Calculated properties

At the r2SCAN+rVV10 level, the etch step (*Si)3Si(OH) + HF(g) → (*Si)3SiF + H2O(g) (HF replacing OH) on Si(111), with one OH on each top Si atom (1.15 nm² surface cell) shows a ΔE_ZPE for the barrier measured from the adsorbed state of 0.01 eV, a ZPE correction to E_TS (referenced to separated reactants) of 0.09 eV, a zero-point energy change upon adsorption prior to reaction of 0.08 eV and a ΔE_ZPE for the reaction, from isolated reactants to isolated products of 0.02 eV.

At the r2SCAN+rVV10 level, the etch step (*O)2Si(OH)2 + HF(g) + H2O(g) → (*O)SiF(OH)2 + *OH + H2O(g) (HF breaking the Si-O back bond, with H2O as the proton's relay) on α-quartz SiO2(0001) with 9.7 geminal silanols per nm² (1.44 nm² cell) shows a ΔE_ZPE for the barrier measured from the adsorbed state of 0.04 eV, a ZPE correction to E_TS (referenced to separated reactants) of 0.23 eV, a zero-point energy correction to the co-adsorption energy of the reactant pair before reaction of 0.19 eV and a ΔE_ZPE for the reaction, from isolated reactants to isolated products of 0.09 eV.